- intermetallic FeGa$_2$Al$_6$ (P$\bar{6}$2m): MS-B86bl average DOS within approximately ±0.2 eV of the Fermi level 0.275 states/eV per atom, spin polarization around the Fermi energy 9.12 %, max. atomic spin moment m$_s$ 0.633 μ_B
- Sr$_4$PSbCl$_2$ (P2/m): GGA-PBEsol E$_f$ -1.61 eV atom⁻¹
- HgCd$_4$S$_2$TeSe$_2$ (Cm): PET-OMAD-S (machine-learned potential) E$_f$ -0.46 eV atom⁻¹
- NaAl$_2$TaO$_6$ (sodium aluminum tantalum oxide) (R$\bar{3}$): SevenNet-0 (machine-learned potential) volume 11.3 A^3/atom
- GaAlNiCoIr$_2$Hf$_2$ (I2$_1$2$_1$2$_1$): MACE-MPA-0 (machine-learned potential) (remark: doubtful: it relaxed to a cell whose proportions differ from the given one's by over 8%) elastic Debye temperature θ$_D$ 235.6 K
- P-AlTi$_3$C, tantalum substituting for titanium, 1 of 24 replaced: r²SCAN average DOS within approximately ±0.4 eV of the Fermi level 0.660 states/eV per atom
- AlGeO$_3$ (P$\bar{3}$1m): HSE12 hole effective mass (harmonic mean over directions) 0.624 m_0
- CsCo$_2$S$_2$ (cesium cobalt sulfide) (I4/mmm): HSE12s max. atomic spin moment m$_s$ 2.345 μ_B
- intermetallic Au$_4$Ag$_3$Sn$_2$ (C2/m), (100) slab, t$_{film}$ = 17.5 Å: HSE calculated E$_{gap}$ 0.00 eV
- Ta$_2$WMoS$_8$ (tantalum tungsten molybdenum sulfide) (P$\bar{6}$m2): r2SCAN+D3(BJ) cell length a 3.247 Å, cell length c 24.55 Å
- intermetallic Co$_2$NiAl$_5$ (I4mm), (100) slab, t$_{film}$ = 7.9 Å: HSE12 calculated E$_{gap}$ 0.00 eV
- Au6AgSn8 (R-3), In substituting for Sn (6-fold site), 1 in 16: SCAN average DOS within approximately ±0.4 eV of the Fermi level 0.380 states/eV per atom
- intermetallic HfTi$_3$Al$_2$ (P$\bar{3}$m1): optB88-vdW average DOS within approximately ±0.4 eV of the Fermi level 1.011 states/eV per atom
- intermetallic TiNi$_2$Cu (P4/mmm): rev-vdW-DF2 average DOS within approximately ±0.4 eV of the Fermi level 0.519 states/eV per atom
- TaW2Mo4 (I4mm), (110) surface, 8.9 Å film: r²SCAN (remark: doubtful) average DOS within approximately ±0.2 eV of the Fermi level 0.745 states/eV per atom
- Fe$_2$Co$_7$Si$_3$ (iron cobalt silicide) (Immm): GGA-PBEsol bulk modulus B$_0$ 228 GPa